{"compound": "H-LaBO₃", "space_group": "P2₁/m, monoclinic", "system": "absolute temperature 300 K", "method": "r²SCAN", "κL [W/m·K]": 2.4, "lattice contribution to thermal conductivity in the isotopically pure limit [W/m·K]": 2.5, "phonon thermal conductivity κph in grains of size 100 nm [W/m·K]": 2.0, "thermal diffusivity α (lattice only) [mm²/s]": 1.1, "volumetric heat capacity at constant volume [MJ/(m³ K)]": 2.17, "heat-capacity-weighted phonon–phonon linewidth in per cent of frequency": 5.7}